Crystal & Symmetry & Method & Result \\
\hline
orthorhombic In$_{6}$LaSr & Pmm2 & r2SCAN & bare intraband plasma frequency ħω_p 3.90 eV; smallest principal Drude plasma energy ħω_p 2.57 eV; energy of the lowest-lying plasmon 11.26 eV; plasmonic figure of merit −ε′/ε″ at 633 nm 0.28; solar energy absorption of an opaque layer 33 %; T$_{lum}$ (film thickness 10 nm) 19 % \\
tetragonal Cu$_{2}$Zr$_{3}$ & P4/mmm & r2SCAN & bare intraband plasma frequency ħω_p 3.68 eV; smallest principal Drude plasma energy ħω_p 2.75 eV; energy of the lowest-lying plasmon 15.15 eV; plasmonic figure of merit −ε′/ε″ at 633 nm 0.28; solar energy absorption of an opaque layer 39 %; T$_{lum}$ (film thickness 10 nm) 28 % \\
hexagonal AuCa$_{2}$P$_{2}$Pd & P$\bar{6}$m2 & r2SCAN & bare intraband plasma frequency ħω_p 4.12 eV; smallest principal Drude plasma energy ħω_p 0.24 eV; energy of the lowest-lying plasmon 1.59 eV; interband transition threshold 0.55 eV; above-plasmon transparency window width 0.00 eV; solar energy absorption of an opaque layer 54 % \\
tetragonal As$_{2}$Ru$_{2}$Y & I4/mmm & r2SCAN & bare intraband plasma frequency ħω_p 4.07 eV; smallest principal Drude plasma energy ħω_p 3.27 eV; energy of the lowest-lying plasmon 19.17 eV; solar energy absorption of an opaque layer 49 %; T$_{lum}$ (film thickness 10 nm) 28 %; width of the hyperbolic region 0.00 eV \\
Ti3Ir2Cu & Cmmm & r2SCAN & bare intraband plasma frequency ħω_p 3.43 eV; smallest principal Drude plasma energy ħω_p 2.93 eV; energy of the lowest-lying plasmon 14.49 eV; solar energy absorption of an opaque layer 44 %; T$_{lum}$ (film thickness 10 nm) 26 %; width of the hyperbolic region 0.00 eV \\
rock-salt zirconium monoarsenide & - & r2SCAN & bare intraband plasma frequency ħω_p 6.13 eV; energy of the lowest-lying plasmon 18.61 eV; solar energy absorption of an opaque layer 44 %; T$_{lum}$ (film thickness 10 nm) 38 %; average imaginary part of the interband relative permittivity (800–2500 nm) 12 \\
tetragonal Co$_{2}$CuHf & P4/mmm & r2SCAN & bare intraband plasma frequency ħω_p 3.42 eV; smallest principal Drude plasma energy ħω_p 2.97 eV; energy of the lowest-lying plasmon 15.93 eV; solar energy absorption of an opaque layer 42 %; T$_{lum}$ (film thickness 10 nm) 12 %; width of the hyperbolic region 0.00 eV \\
Y2PtAu & Pmc21 & r2SCAN & bare intraband plasma frequency ħω_p 3.45 eV; smallest principal Drude plasma energy ħω_p 3.05 eV; energy of the lowest-lying plasmon 12.40 eV; plasmonic figure of merit −ε′/ε″ at 633 nm 0.33; solar energy absorption of an opaque layer 43 %; T$_{lum}$ (film thickness 10 nm) 40 % \\
monoclinic Ba$_{2}$Si$_{4}$Zn$_{3}$ & C2/m & r2SCAN & bare intraband plasma frequency ħω_p 2.19 eV; smallest principal Drude plasma energy ħω_p 1.63 eV; energy of the lowest-lying plasmon 12.57 eV; solar energy absorption of an opaque layer 48 %; T$_{lum}$ (film thickness 10 nm) 23 %; width of the hyperbolic region 0.00 eV \\
PdGaSn3 & C2/m & r2SCAN & bare intraband plasma frequency ħω_p 4.52 eV; smallest principal Drude plasma energy ħω_p 3.66 eV; energy of the lowest-lying plasmon 13.66 eV; plasmonic figure of merit −ε′/ε″ at 633 nm 0.55; solar energy absorption of an opaque layer 26 %; T$_{lum}$ (film thickness 10 nm) 13 % \\
ScRh6Ir & P4/mmm & r2SCAN & bare intraband plasma frequency ħω_p 5.46 eV; energy of the lowest-lying plasmon 9.50 eV; plasmonic figure of merit −ε′/ε″ at 633 nm 0.71; solar energy absorption of an opaque layer 24 %; T$_{lum}$ (film thickness 10 nm) 12 %; width of the hyperbolic region 0.00 eV \\
orthorhombic Au$_{7}$Cu$_{5}$La & Imm2 & r2SCAN & bare intraband plasma frequency ħω_p 4.56 eV; smallest principal Drude plasma energy ħω_p 3.83 eV; plasmonic figure of merit −ε′/ε″ at 633 nm 0.79; solar energy absorption of an opaque layer 31 %; T$_{lum}$ (film thickness 10 nm) 33 %; width of the hyperbolic region 0.00 eV \\